Simulation summary

ωB97M-V//r2SCAN+rVV10 predicts that the reaction O-H* + Ru(tmm)(CO)3 → O-Ru(CO)3(tmm·H)* (Ru(tmm)(CO)3 = tricarbonyl(trimethylenemethane)ruthenium) at a full inhibitor layer of butanethiol (bound by BuSH → C4H9S* + H*; 0.7 per nm²) on dehydrated amorphous SiO₂ with 1.4 free OH groups per nm² and strained, exposed Si atoms (1.45 nm² cell) (remark: not checked against measurements; from a constrained structure, not a true saddle; one patch of a glass that a learned potential made; the slab has a lower form; the true top may be higher) has a transition-state energy (relative to the separated reactants) of 0.63 eV and a shift of the transition-state energy by the inhibitor (inhibited less uninhibited surface, each at its best site) of 0.25 eV.
r2SCAN+rVV10 gives the reaction [C6H5N]H* + Y(MeCp)3 → [C6H5N]Y(MeCp)2* + MeCpH (Y(MeCp)3 = tris(methylcyclopentadienyl)yttrium) at a full inhibitor layer of aniline (bound by aniline → C6H6N* + ½ H2; 4.5 per nm²) on clean TiN(100) (1.78 nm² cell) (remark: not checked against measurements; from a constrained structure, not a true saddle) a transition-state energy (relative to the separated reactants) of 4.90 eV and an activation barrier (from the adsorbed state) of 5.45 eV.
r2SCAN+rVV10 gives the reaction O-H* + Hf(NMe2)4 → O-Hf(NMe2)3* + HNMe2 (Hf(NMe2)4 = tetrakis(dimethylamido)hafnium) at a full inhibitor layer of (dimethylamino)dimethyl(3,3,3-trifluoropropyl)silane (bound by SiMe2(C2H4CF3)(NMe2) + H* → SiC5H10F3* + C2H7N; 1.7 per nm²) on amorphous HfO₂ with 6.7 OH/nm² (1.19 nm² cell) (remark: not checked against measurements; a surface atom is drawn up, over an unknown barrier; one patch of a glass that a learned potential made; the top may be a constrained point on the way into the layer) a transition-state energy (relative to the separated reactants) of 0.25 eV and a shift of the transition-state energy by the inhibitor (inhibited less uninhibited surface, each at its best site) of 2.30 eV.
rev-vdW-DF2//r2SCAN+rVV10 predicts that the reaction [C5H15N2Si]* + Hf(NMe2)4 → NMe2* + [C5H15N2Si]Hf(NMe2)3* (Hf(NMe2)4 = tetrakis(dimethylamido)hafnium) at a full inhibitor layer of tris(dimethylamino)(methyl)silane (bound by SiMe(NMe2)3 → SiC5H15N2* + C2H6N*; 1.3 per nm²) on clean W(110) (1.48 nm² cell) (remark: not checked against measurements; from a constrained structure, not a true saddle) has a transition-state energy (relative to the separated reactants) of 3.07 eV and an activation barrier (from the adsorbed state) of 3.87 eV.
rev-vdW-DF2//r2SCAN+rVV10 predicts that the reaction Al(iBu)3 → Al(iBu)2* + iBu* (Al(iBu)3 = triisobutylaluminium) at a full inhibitor layer of butanethiol (bound by BuSH → C4H9S* + ½ H2; 5.7 per nm²), less one molecule per cell, on clean Ru(0001) (1.57 nm² cell) (remark: not checked against measurements; from a constrained structure, not a true saddle) has a transition-state energy (relative to the separated reactants) of 3.79 eV and an activation barrier (from the adsorbed state) of 4.48 eV.
rev-vdW-DF2//r2SCAN+rVV10 gives the reaction [C6H6N]* + Ru(tmm)(CO)3 → [C6H6N]Ru(tmm)(CO)2* + CO (Ru(tmm)(CO)3 = tricarbonyl(trimethylenemethane)ruthenium) at a full inhibitor layer of aniline (bound by aniline → C6H6N* + H*; 2.7 per nm²), less one molecule per cell, on amorphous Al₂O₃ with no terminating surface groups (1.11 nm² cell) (remark: not checked against measurements; from a constrained structure, not a true saddle; one patch of a glass that a learned potential made) a transition-state energy (relative to the separated reactants) of 1.81 eV and an activation barrier (from the adsorbed state) of 2.66 eV.
optB88-vdW//r2SCAN+rVV10 predicts that the reaction HfCl4 → HfCl3* + Cl* at a full inhibitor layer of 1,3-diisopropylimidazol-2-ylidene (bound by IiPr → IiPr*; 1.3 per nm²), less one molecule per cell, on clean Cu(111) (1.48 nm² cell) (remark: not checked against measurements) has a transition-state energy (relative to the separated reactants) of -1.05 eV, an activation barrier (from the adsorbed state) of 0.20 eV, a shift of the transition-state energy by the inhibitor (inhibited less uninhibited surface, each at its best site) of -0.34 eV and a reaction energy (from the separated reactants to the adsorbed products) of -1.13 eV.
optB88-vdW//r2SCAN+rVV10 predicts that the reaction MoO2Cl2 → MoO2Cl* + Cl* at a full inhibitor layer of (dimethylamino)trimethylsilane (bound by SiMe3(NMe2) → SiC3H9* + C2H6N*; 1.1 per nm²), less one molecule per cell, on (110)-oriented Mo with a (2×1) superstructure of O in threefold hollows (one O per two surface Mo atoms) (1.82 nm² cell) (remark: not checked against measurements; an unconfirmed saddle) has a transition-state energy (relative to the separated reactants) of -1.92 eV, an activation barrier (from the adsorbed state) of 0.43 eV and a shift of the transition-state energy by the inhibitor (inhibited less uninhibited surface, each at its best site) of -0.19 eV.
optB88-vdW//r2SCAN+rVV10 gives the reaction Mo(PhEt)2 → Mo(PhEt)* + PhEt (Mo(PhEt)2 = bis(ethylbenzene)molybdenum) on amorphous InGaZnO₄ with 6.9 OH/nm² (1.16 nm² cell) (remark: r2SCAN+rVV10 missed its lab check on barriers; a lower path may exist; crowded by its periodic images; one patch of a glass that a learned potential made; the slab has a lower form) a transition-state energy (relative to the separated reactants) of -0.19 eV.
HSE06-D3(BJ)//r2SCAN+rVV10 gives the reaction N-H* + MoCp2H2 → N-MoH2(C5H5)* + CpH (MoCp2H2 = bis(cyclopentadienyl)dihydridomolybdenum) at a full inhibitor layer of acetic acid (bound by AcOH + NH2* → C2H3O2* + NH3; 4.3 per nm²), less one molecule per cell, on amorphous Si3N4 with 4.3 NH2 and 4.3 NH per nm² (1.16 nm² cell) (remark: not checked against measurements; its edge-sharing tetrahedra may be unusually reactive; one patch of a glass that a learned potential made; the slab has a lower form) a transition-state energy (relative to the separated reactants) of 2.84 eV, an activation barrier (from the adsorbed state) of 3.75 eV, a shift of the transition-state energy by the inhibitor (inhibited less uninhibited surface, each at its best site) of 1.42 eV, a reaction energy (from the separated reactants to the adsorbed products) of 2.10 eV and a reaction energy (from the separated reactants to the separated products) of 2.39 eV.